DFT (LDA) predicts that CoTi4Zr (space group P4/mmm) has an electronic density of states near the Fermi level (within about 0.2 eV) of 1.066 states/eV per atom and a highest spin magnetic moment among all atomic sites of 0.000 Bohr magnetons.
v2-sregTM gives PdIrNb2 (110) (space group P4/mmm) (7.9 Å film) an electronic density of states near the Fermi level (within about 0.2 eV) of 0.880 states/eV per atom.
DFT (LDA) gives the (0001) surface of Pd3Cu (space group P63/mmc) (6.7 Å film) (remark: doubtful) an electronic density of states near the Fermi level (within about 0.2 eV) of 1.466 states/eV per atom.
optB88-vdW gives In5Te2Se2S (space group R3m) an electronic density of states near the Fermi level (within about 0.2 eV) of 0.428 states/eV per atom.
DFT (r2SCAN) gives Ru2Cr (001) (space group C2/m) (6.0 Å film) (remark: doubtful) an electronic density of states near the Fermi level (within about 0.2 eV) of 1.092 states/eV per atom, a spin polarisation in the vicinity of the Fermi level of 5.99 % and a highest spin magnetic moment among all atomic sites of 2.930 Bohr magnetons.
v2-sregTM gives the (110) surface of Ti2W (space group I4/mmm) (6.8 Å film) an electronic density of states near the Fermi level (within about 0.2 eV) of 1.713 states/eV per atom.
DFT (r2SCAN) predicts that In2IrO6 (001) (space group P42/mnm) (19.7 Å film) has an electronic density of states near the Fermi level (within about 0.2 eV) of 0.226 states/eV per atom, a spin polarisation in the vicinity of the Fermi level of 78.19 % and a highest spin magnetic moment among all atomic sites of 1.217 Bohr magnetons.
DFT-PBEsol gives AlGa2Pt2 (11-20) (space group P-3m1) (12.7 Å film) an electronic density of states near the Fermi level (within about 0.2 eV) of 0.304 states/eV per atom.
DFT-PBEsol gives the (010) surface of Ca2Mn2P2N (space group C2/m) (7.4 Å film) an electronic density of states near the Fermi level (within about 0.2 eV) of 0.589 states/eV per atom, a spin polarisation in the vicinity of the Fermi level of 14.14 % and a highest spin magnetic moment among all atomic sites of 1.542 Bohr magnetons.
optB86b-vdW gives the (10-11) surface of PdAg3 (space group P63/mmc) (10.1 Å film) an electronic density of states near the Fermi level (within about 0.2 eV) of 0.265 states/eV per atom.
DFT-PBEsol gives Zn4Ba3Ge2 (010) (space group C2/m) (6.6 Å film) an electronic density of states near the Fermi level (within about 0.2 eV) of 0.715 states/eV per atom.
r2SCAN+D3(BJ) gives V2CS2 (space group P-3m1) an electronic density of states near the Fermi level (within about 0.2 eV) of 0.313 states/eV per atom.
rMS-RPBEl gives Mo2V (001) (space group P21/m) (14.9 Å film) an electronic density of states near the Fermi level (within about 0.2 eV) of 0.670 states/eV per atom.
PBEsol+U+SOC gives EuPdP (space group P63/mmc) an electronic density of states near the Fermi level (within about 0.2 eV) of 0.967 states/eV per atom, a highest spin magnetic moment among all atomic sites of 6.538 Bohr magnetons and a largest magnitude of the atomic orbital moment μ_L of 0.432 Bohr magnetons.
SOGGA gives a slab cut parallel to the (010) plane of Zn6HfSc5 (about 14 Å thick ({110} on the underlying cubic axes), with Lu for the outermost Sc) an electronic density of states near the Fermi level (within about 0.2 eV) of 1.011 states/eV per atom.
DFT-PBEsol predicts that BiInAg (110) (space group F-43m) (9.6 Å film) (remark: doubtful) has an electronic density of states near the Fermi level (within about 0.2 eV) of 0.585 states/eV per atom.